Calculated properties

Formula, Symmetry, System, Theory, Remark, Result
elementary step NH3* + * → NH2* + H* on Pt(111), -, -, optB88-vdW//rev-vdW-DF2, the same calculation in rev-vdW-DF2 missed its lab check, "intrinsic activation energy of the surface step, from the adsorbed reactant 1.38 eV; transition-state energy relative to the gas-phase reactant 0.21 eV"
reaction AlH2(N(CH3)2)* → AlH2* + N(CH3)2* on Al-terminated θ-CuAl2(001), -, -, harmonic transition-state theory on RPBE//rev-vdW-DF2, -, "log10 of the rate constant of the forward reaction in s⁻¹ at 200 °C 5.4; log10 of the rate constant of the forward reaction in s⁻¹ at 300 °C 6.9; log10 of the rate constant of the forward reaction in s⁻¹ at 400 °C 7.9; log10 of the reverse rate coefficient in s⁻¹ per surface site at 300 °C, for unit coverages of the reacting species 9.9; log10 of the reaction probability per incident gas molecule at 300 °C -0.1"
CH3O(ads) → HCHO(ads) + H(ads) on Si-terminated CoSi2(111), -, -, harmonic transition-state theory on RPBE//rev-vdW-DF2, -, "log10 of the rate constant of the forward reaction in s⁻¹ at 200 °C -0.3; log10 of the rate constant of the forward reaction in s⁻¹ at 300 °C 1.8; log10 of the rate constant of the forward reaction in s⁻¹ at 400 °C 3.2; log10 of the reverse rate coefficient in s⁻¹ per surface site at 300 °C, for unit coverages of the reacting species 8.0"
β-Ga2O3 (C2/m) with Al on 1.67% of the Ga sites (6.3×10²⁰ cm⁻³), -, "periodic array of neutral dopants, site beside 6 O, at the undoped r2SCAN lattice, site symmetry m, no spin-orbit coupling", r²SCAN, "the same calculation in HSE06 missed its lab check; another form is close in energy, and other methods may prefer it", computed doped-minus-undoped band gap difference using the host-like band edges 0.010 eV
(-111) face of β-ZrF4, -, "reaction Zr* + 4 F* + HCOOH(g) → Zr vacancy + ZrF3(HCOO)(g) + HF(g) at a top Zr atom (originally bonded to 6 F), in-plane supercell area: 1.80 nm2", rev-vdW-DF2//r2SCAN+rVV10, r2SCAN+rVV10 missed its lab check on which materials etch, overall reaction energy per atom removed 2.31 eV
a shorted capacitor of polar (Pca21) Hf0.5Zr0.5O2 (001) between Pt(110) electrodes, -, "8 cation planes thick, ordered alloy, fcc Pt strained to fit the film, abrupt single-domain model, polarization counted from cubic fluorite, polarized from bottom to top, with one O moved from the film's outermost layer into the electrode at the bottom interface, one per 79 Å², neutral cell, planes counted from the interface that the polarization points away from", r2SCAN+rVV10, not checked against measurements; the electrode is strained by up to 5.7%; an electrode reconstructed; the defect is spread over several sites, change in band position relative to the Fermi level in cation plane 1 on introducing the defect -0.10 eV; change in band position relative to the Fermi level in cation plane 2 on introducing the defect -0.04 eV; change in band position relative to the Fermi level in cation plane 3 on introducing the defect -0.04 eV; change in band position relative to the Fermi level in cation plane 4 on introducing the defect -0.03 eV; change in band position relative to the Fermi level in cation plane 5 on introducing the defect -0.03 eV; change in band position relative to the Fermi level in cation plane 6 on introducing the defect -0.02 eV
pristine amorphous InGaZnO4 surface, -, "etch step *Zn + *OH + HF(g) → *Zn-F + H2O(g) (HF turning OH into H2O, with its F going to Zn; once the site has reacted with 1 HF), in-plane supercell area: 1.16 nm2", RPBE//r2SCAN+rVV10, not checked against measurements; a barrierless path may exist; one patch of a glass that a learned potential made; the saddle may be that of another motion, ETS − E_intermediate 0.32 eV; ETS − E_separated reactants 0.48 eV
C–H activation step C5H6(a) → C5H5(a) + H(a) on the Al-terminated (110) facet of Al3Ta, -, -, r2SCAN+rVV10//rev-vdW-DF2, the same calculation in rev-vdW-DF2 missed its lab check, "intrinsic activation energy of the surface step, from the adsorbed reactant 0.54 eV; transition-state energy relative to the gas-phase reactant -0.35 eV"
isolated neutral F–Xe atom pair, -, "zero of energy at infinitely separated atoms, lowest electronic state obtained", scalar-relativistic r2SCAN, not checked against measurements, pair potential V(r) at r = 1.8 Å 1.009 eV; pair potential V(r) at r = 2 Å -0.113 eV; pair potential V(r) at r = 2.2 Å -0.479 eV
"AlN(0001), with three F for every four top Al atoms", -, "etch step *AlF2 + HF(g) → *AlF2-F + H (on 1 N) (HF splitting its H-F bond), lateral cell size: 1.00 nm²", HSE06-D3(BJ)//r2SCAN+rVV10, not checked against measurements; the polar slab has an unscreened field, initial-state adsorption energy Ead (negative for binding) -1.62 eV
gas-phase reaction WF6 + Si(OH)(CH3)(OSiH3)2 → W(OSi(CH3)(OSiH3)2)F5 + HF, -, second reactant: a molecular model of a silanol beside a methyl; surface modeled: a low-k organosilicate, ωB97X-D3(BJ), -, internuclear separation of the reacting W–F bond in the first reactant 1.84 Å; Mayer bond index for the W-F bond that reacts in the first reactant 1.09; first reactant's Hirshfeld charge on tungsten 0.99 e; length of the reacting H–O bond in the second reactant 0.96 Å; BO_Mayer(H–O) of the reacting bond in reactant 2 0.93
gas-phase dissociative ionization e⁻ + MeN=CH2 → CH3NCH⁺ + H + 2 e⁻, -, parent molecule: N-methylmethanimine, CCSD(T)//ωB97X-D3(BJ), -, thermochemical threshold at 0 K 10.35 eV
reactant complex of the gas-phase abstraction Ru(dmbd)(CO)3 + Cl → Ru(CH3C(CH2)C(CH2)CH2)(CO)3 + HCl, -, "doublet; dmbd: 2,3-dimethylbutadiene", ωB97M-V//ωB97X-D3(BJ), not checked against measurements, relative enthalpy at 298 K (vs. separated reactants) -138.7 kJ mol⁻¹
amorphous In-Zn-O with In:Zn = 1:1, -, "O atom (neighbours Zn at 2.01 Å (which has 4 O), Zn at 2.03 Å (4 O), Zn at 2.09 Å (4 O), In at 2.24 Å (5 O); 2.35 Å from the defect) at interstitial H (charge 0; as H on metal; nearest metals Zn at 1.8 Å, Zn at 1.8 Å, Zn at 2.9 Å, Zn at 3.1 Å and In at 3.6 Å)", r²SCAN, a learned potential made the glass; this form is never the stable one in HSE06, contact hyperfine parameter for O-17 -52.0 MHz; principal value of A(¹⁷O) with the smallest magnitude -18.0 MHz; oxygen-17 principal hyperfine parameter A of intermediate magnitude -19.0 MHz; ¹⁷O HFC tensor principal value of greatest magnitude -120 MHz
tetragonal SrTiO3, "I4/mcm, #140", "Cu atom occupying a Ti lattice site, charge -2, spin 1/2, about C1 symmetry, nucleus: Cu with 6 O at 1.98 to 2.11 Å, part of the defect and with the most spin", r2SCAN on HSE06 geometries, some of the distortion may be the host's own, net spin within the atom's Voronoi cell 0.708 electrons
m-HfO2, -, "Li atom occupying a Hf lattice site, -3 charge state, 1 × 10²⁰ defects per cm³, excluding scattering by free carriers, isotropic average", r2SCAN + T-matrix and Boltzmann transport, "this method missed its lab check on dopants that give free carriers; the host's anharmonic force constants fit less well than usual; rough, as an atom is too loosely held to be harmonic", LTC at 300 K with the defect modelled solely by its mass difference ΔM 12.1 W/m·K